Calculated properties

Calculations on an O atom (bonded to 1 Ga and 2 Zn; 3.91 Å from the defect) at an O vacancy holding one H (charge +1; as H on metal; the missing O was bonded to 2 Ga and 1 Zn; nearest metals Ga at 1.7 Å, Zn at 3.0 Å, Ga at 3.0 Å, Ga at 3.2 Å and Ga at 3.5 Å) in a-GaZnO (Ga:Zn = 2:1) with r2SCAN (remark: not checked against measurements; a learned potential made the glass; includes a lasting rearrangement of the glass; without the cell's charged background, about 0.2 eV higher per unit of positive charge; with the core hole its sign may differ) yield an initial-state O 1s binding-energy shift (relative to its element's mean in the defect-free film) of -0.29 eV and an initial-state O 1s binding-energy shift (relative to the same atom without the defect) of -0.06 eV.